Calculated properties

orthorhombic Sr3AlSb3 (No. 64), n-type carriers | HSE06 + spin-orbit coupling | highest power factor over relaxation time (300 K): 4.4 ×10¹⁰ W/(m K² s)